Simulation summary

Within r²SCAN+rVV10, cation-codoped polar orthorhombic HfO₂ containing Mg (3.12% of cation sites) and Ta (6.25% of cation sites) (fully relaxed (zero stress), one Hf₂₉Ta₂MgO₆₄ SQS realization, single ferroelectric domain, Voigt axes 1 ∥ long lattice vector and 3 ∥ P counted from fluorite) (remark: not checked against measurements) is found to have an elastic stiffness C44 of 96 GPa, an elastic stiffness C55 of 96 GPa and an elastic stiffness C66 of 137 GPa.
Within r²SCAN+rVV10, HfO₂ in the polar orthorhombic (Pca2₁) phase with anion-site N (3.12%) and compensating vacancies on 1.56% of the O sites ((001) thin film biaxially strained by -2%, Hf₃₂O₆₁N₂ simulation cell, single-domain state, x_1 along the long axis, x_3 along P measured from fluorite) (remark: not checked against measurements) is found to have an elastic stiffness C44 of 96 GPa, an elastic stiffness C55 of 105 GPa and an elastic stiffness C66 of 148 GPa.
Within DFT-HSE06, polar orthorhombic (Pca21) Hf0.5Zr0.5O2 with Ba on 3.12% of the cation sites and Ta on 6.25% of the cation sites (stress-free, one quasi-random Zr15Hf14Ta2BaO64 cell, single domain, axis 1 the long one and 3 along the polarization as counted from fluorite) (remark: not checked against measurements) is found to have an elastic stiffness C44 of 88 GPa, an elastic stiffness C55 of 80 GPa and an elastic stiffness C66 of 119 GPa.
Within DFT-PBEsol, cation-codoped polar orthorhombic HfO₂ containing Sc (3.12% of cation sites) and P (3.12% of cation sites) (fully relaxed (zero stress), one Hf₃₀ScPO₆₄ SQS realization, single ferroelectric domain, Voigt axes 1 ∥ long lattice vector and 3 ∥ P counted from fluorite) (remark: not checked against measurements) is found to have an elastic stiffness C44 of 84 GPa, an elastic stiffness C55 of 79 GPa and an elastic stiffness C66 of 117 GPa.
Within DFT-PBEsol, polar orthorhombic (Pca21) ZrO2 with Sc on 12.5% of the cation sites and compensating vacancies on 3.12% of the O sites ((001) film at +2% biaxial strain, one quasi-random Zr28Sc4O62 cell, single domain, axis 1 the long one and 3 along the polarization as counted from fluorite) (remark: not checked against measurements) is found to have an elastic stiffness C44 of 63 GPa, an elastic stiffness C55 of 37 GPa and an elastic stiffness C66 of 68 GPa.
the polar Pca2₁ phase of HfO₂ with 12.5 cat.% Gd and F on 6.25% of anion sites (fully relaxed (zero stress), one Hf₂₈Gd₄O₆₀F₄ SQS realization, single ferroelectric domain, Voigt axes 1 ∥ long lattice vector and 3 ∥ P counted from fluorite) was studied in DFT (LDA) (remark: not checked against measurements), where its elastic stiffness C44 equals 85 GPa, its elastic stiffness C55 equals 90 GPa and its elastic stiffness C66 equals 124 GPa.
Within DFT (LDA), HfO₂ in the polar orthorhombic (Pca2₁) phase with anion-site C (3.12%) and compensating vacancies on 3.12% of the O sites (at zero stress, Hf₃₂C₂O₆₀ supercell without domain walls, tensor axes: 1 long axis, 3 along P (P = 0 in fluorite)) (remark: not checked against measurements) is found to have an elastic stiffness C44 of 87 GPa, an elastic stiffness C55 of 93 GPa and an elastic stiffness C66 of 129 GPa.
Within DFT (LDA), polar orthorhombic (Pca21) Hf0.5Zr0.5O2 with Sr on 3.12% of the cation sites and W on 3.12% of the cation sites (stress-free, one quasi-random Hf15Zr15SrWO64 cell, single domain, axis 1 the long one and 3 along the polarization as counted from fluorite) (remark: not checked against measurements) is found to have an elastic stiffness C44 of 87 GPa, an elastic stiffness C55 of 91 GPa and an elastic stiffness C66 of 130 GPa.
HfO₂ (polar orthorhombic, Pca2_1) with Ca on 3.12% of cation sites and O-site vacancies of which 1.56% of O sites are compensating and 3.12% uncompensated (fully relaxed (zero stress), one Hf₃₁CaO₆₁ SQS realization, single ferroelectric domain, Voigt axes 1 ∥ long lattice vector and 3 ∥ P counted from fluorite) was studied in DFT-r2SCAN (remark: not checked against measurements), where its elastic stiffness C44 equals 89 GPa, its elastic stiffness C55 equals 82 GPa and its elastic stiffness C66 equals 120 GPa.
Within DFT (LDA), cation-codoped polar orthorhombic ZrO₂ containing Ca (3.12% of cation sites) and W (3.12% of cation sites) (fully relaxed (zero stress), one Zr₃₀CaWO₆₄ SQS realization, single ferroelectric domain, Voigt axes 1 ∥ long lattice vector and 3 ∥ P counted from fluorite) (remark: not checked against measurements) is found to have an elastic stiffness C44 of 84 GPa, an elastic stiffness C55 of 90 GPa and an elastic stiffness C66 of 126 GPa.
Within r²SCAN+rVV10, Hf₀.₅Zr₀.₅O₂ in the polar orthorhombic Pca2_1 structure with Se substituted on 1.56% of the anion sites (fully relaxed (zero stress), one Hf₁₆Zr₁₆O₆₃Se SQS realization, single ferroelectric domain, Voigt axes 1 ∥ long lattice vector and 3 ∥ P counted from fluorite) (remark: not checked against measurements) is found to have an elastic stiffness C44 of 88 GPa, an elastic stiffness C55 of 91 GPa and an elastic stiffness C66 of 121 GPa.
Within DFT-PBEsol, polar orthorhombic (Pca21) HfO2 with Sc on 6.25% of the cation sites and P on 6.25% of the cation sites (stress-free, one quasi-random Hf28Sc2P2O64 cell, single domain, axis 1 the long one and 3 along the polarization as counted from fluorite) (remark: not checked against measurements) is found to have an elastic stiffness C44 of 70 GPa, an elastic stiffness C55 of 49 GPa and an elastic stiffness C66 of 85 GPa.
Within DFT-r2SCAN, Hf₀.₅Zr₀.₅O₂ (polar orthorhombic, Pca2_1) co-doped with La on 6.25% and Y on 6.25% of cation sites, with charge-compensating vacancies on 3.12% of the O sublattice (fully relaxed (zero stress), one Hf₁₄Zr₁₄La₂Y₂O₆₂ SQS realization, single ferroelectric domain, Voigt axes 1 ∥ long lattice vector and 3 ∥ P counted from fluorite) (remark: not checked against measurements) is found to have an elastic stiffness C44 of 74 GPa, an elastic stiffness C55 of 60 GPa and an elastic stiffness C66 of 94 GPa.
Within r²SCAN+rVV10, cation-codoped polar orthorhombic Hf₀.₅Zr₀.₅O₂ containing Si (6.25% of cation sites) and Ce (6.25% of cation sites) (fully relaxed (zero stress), one Hf₁₄Zr₁₄Si₂Ce₂O₆₄ SQS realization, single ferroelectric domain, Voigt axes 1 ∥ long lattice vector and 3 ∥ P counted from fluorite) (remark: not checked against measurements) is found to have an elastic stiffness C44 of 78 GPa, an elastic stiffness C55 of 53 GPa and an elastic stiffness C66 of 95 GPa.
Within DFT-PBEsol, Hf₀.₅Zr₀.₅O₂ in the polar orthorhombic Pca2_1 structure with N substituted on 3.12% and F on 3.12% of the anion sites (fully relaxed (zero stress), one Hf₁₆Zr₁₆O₆₀N₂F₂ SQS realization, single ferroelectric domain, Voigt axes 1 ∥ long lattice vector and 3 ∥ P counted from fluorite) (remark: not checked against measurements) is found to have an elastic stiffness C44 of 84 GPa, an elastic stiffness C55 of 86 GPa and an elastic stiffness C66 of 122 GPa.
Within DFT-PBEsol, HfO₂ in the polar orthorhombic Pca2_1 structure with N substituted on 3.12% and H on 3.12% of the anion sites (at zero stress, Hf₃₂O₆₀N₂H₂ supercell without domain walls, tensor axes: 1 long axis, 3 along P (P = 0 in fluorite)) (remark: not checked against measurements) is found to have an elastic stiffness C44 of 85 GPa, an elastic stiffness C55 of 89 GPa and an elastic stiffness C66 of 127 GPa.
polar orthorhombic Hf₀.₂₅Zr₀.₇₅O₂ (space group 29) with cation-site Sr at 6.25% and compensating O vacancies on 3.12% of the O sublattice (fully relaxed (zero stress), one Zr₂₃Hf₇Sr₂O₆₂ SQS realization, single ferroelectric domain, Voigt axes 1 ∥ long lattice vector and 3 ∥ P counted from fluorite) was studied in DFT-r2SCAN (remark: not checked against measurements), where its elastic stiffness C44 equals 82 GPa, its elastic stiffness C55 equals 69 GPa and its elastic stiffness C66 equals 97 GPa.